TASK run on near-interface oxygen interstitial in SiO2/4H-SiC(11-20), z = 0.6 Å into a-SiO2 (z = 0 at interface 1), nearest bonded atoms 2 Si at q = +2 and 2 Si at q = -2 (remark: one site in one model; a metastable level in HSE06; its rebonding leaves an atom further out short of a bond; not converged with the cell's size; its depth differs with its charge; the same calculation in HSE06 missed its lab check) finished: transition level above valence band of 4H-SiC (-1/-2) = 1.63 eV